Computed values

RuO4 adsorbed on a full inhibitor layer of octylphosphonic acid (bound by OctPO3H2 + OH* → PC8H18O3* + H2O; 4.1 per nm²) on amorphous SiO2 with 4.1 OH per nm² (1.45 nm² cell, gas at 10 Pa) was studied in transition-state theory on optB88-vdW//r²SCAN+rVV10 (remark: not checked against measurements; one patch of a glass that a learned potential made; the slab has a lower form; with estimated vibrations), where its log10 of the equilibrium fractional coverage by the intact molecule, ignoring reactions (250 °C) equals -5.8. Tricarbonyl(2,3-dimethylbutadiene)ruthenium adsorbed on β-Si₃N₄(0001) surface terminated with 6.0 OH nm⁻² and 6.0 NH nm⁻² (cell footprint 1.50 nm², gas pressure set to 10 Pa) was studied in transition-state theory on ωB97M-V//r²SCAN+rVV10 (remark: not checked against measurements; the slab has a lower form), where its log10 of the equilibrium fractional coverage by the intact molecule, ignoring reactions (250 °C) equals -8.4. Within transition-state theory on rev-vdW-DF2//r²SCAN+rVV10, HfI4 adsorbed on a full inhibitor layer of trimethoxy(propyl)silane (bound by Si(nPr)(OMe)3 + H* → SiC5H13O2* + CH4O; 2.5 per nm²) on amorphous HfO2 with 6.7 OH per nm² (1.19 nm² cell, gas at 10 Pa) (remark: not checked against measurements; one patch of a glass that a learned potential made; with estimated vibrations) is found to have a log10 of the equilibrium fractional coverage by the intact molecule, ignoring reactions (250 °C) of -10.3. Methoxo(methyl)bis(methylcyclopentadienyl)hafnium adsorbed on a full inhibitor layer of pyridine (bound by pyridine → C5H4N* + ½ H2; 4.7 per nm²) on bare tungsten(110) (cell footprint 1.48 nm², gas pressure set to 10 Pa) was studied in transition-state theory on optB88-vdW//r²SCAN+rVV10 (remark: not checked against measurements; with estimated vibrations), where its log10 of the equilibrium fractional coverage by the intact molecule, ignoring reactions (250 °C) equals -7.3. HfCl4 adsorbed on a full inhibitor layer of acetylacetone (enol) (bound by Hacac → C5H7O2* + ½ H2; 2.5 per nm²), less one molecule per cell, on bare ruthenium(0001) (cell footprint 1.57 nm², gas pressure set to 10 Pa) was studied in transition-state theory on r²SCAN+rVV10 (remark: not checked against measurements; with estimated vibrations), where its log10 of the equilibrium fractional coverage by the intact molecule, ignoring reactions (250 °C) equals 0.0. Within transition-state theory on r²SCAN+rVV10, MoOCl4 adsorbed on a full inhibitor layer of butylphosphonic acid (bound by BuPO3H2 + OH* → PC4H10O3* + H2O; 5.4 per nm²) on amorphous Al₂O₃ with 7.2 OH/nm² (cell footprint 1.11 nm², gas pressure set to 10 Pa) (remark: not checked against measurements; one patch of a glass that a learned potential made; the reference layer relaxed to a lower form; the slab has a lower form; with estimated vibrations) is found to have a log10 of the equilibrium fractional coverage by the intact molecule, ignoring reactions (400 °C) of -10.0. Within transition-state theory on optB88-vdW//r²SCAN+rVV10, HfCl4 adsorbed on a full inhibitor layer of 1-hexyne (bound by BuCCH → C6H9* + ½ H2; 6.1 per nm²) on bare copper(111) (cell footprint 1.48 nm², gas pressure set to 10 Pa) (remark: not checked against measurements; with estimated vibrations) is found to have a log10 of the equilibrium fractional coverage by the intact molecule, ignoring reactions (250 °C) of -9.3. Within transition-state theory on optB88-vdW//r²SCAN+rVV10, (ethylcyclopentadienyl)(pyrrolyl)ruthenium adsorbed on bare molybdenum(110) (cell footprint 1.12 nm², gas pressure set to 10 Pa) (remark: not checked against measurements; the adsorbed molecule has a nearly broken bond) is found to have a log10 of the equilibrium fractional coverage by the intact molecule, ignoring reactions (250 °C) of 0.0. Tricarbonyl(1,3-cyclohexadiene)ruthenium adsorbed on a full inhibitor layer of acetylacetone (enol) (bound by Hacac → C5H7O2* + ½ H2; 3.4 per nm²), less one molecule per cell, on clean TiN(100) surface (cell footprint 1.78 nm², gas pressure set to 10 Pa) was studied in transition-state theory on rev-vdW-DF2//r²SCAN+rVV10 (remark: not checked against measurements; its electronic state is in doubt; with estimated vibrations), where its log10 of the equilibrium fractional coverage by the intact molecule, ignoring reactions (250 °C) equals -11.4.